First-principles data

compound  space group  functional  result
CsCeSiSe₄  No. 19  r2SCAN+rVV10 shifted to the HSE06 gap  refractive index at long wavelengths 2.12; electronic permittivity 4.48; refractive index at 589 nm 2.18; birefringence at long wavelengths 0.069; birefringence at 589 nm 0.084; Abbe number 25
Ca₆CrN₅  No. 193  r2SCAN  formation energy -1.03 eV/atom
YZnGe  No. 194  r2SCAN  bulk modulus 85 GPa
Co₂Ni₃Rh₂  No. 12  r2SCAN  mean Bader basin volume (Co) 10.4 Å³; mean Bader basin volume (Ni) 10.9 Å³; mean Bader basin volume (Rh) 14.4 Å³
V₂Ni₉Si  No. 123  r2SCAN  field gradient Vzz (V) 1.08 ×10²¹ V/m²; field gradient's asymmetry (V) 0.00; quadrupole coupling size (V) 1.35 MHz; highest NQR line (V) 0.290 MHz; field gradient Vzz (Si) 0.04 ×10²¹ V/m²; field gradient's asymmetry (Si) 0.00
Sr₃Ag₃Au  No. 12  r2SCAN  volume 29.0 Å³/atom
Pd₉Pt₂Ag  No. 123  r2SCAN  states at the Fermi level 1.37 per eV per atom
Ta₂VO₆  No. 136  r2SCAN+U  distance to the next valence band of its spin 0.00 eV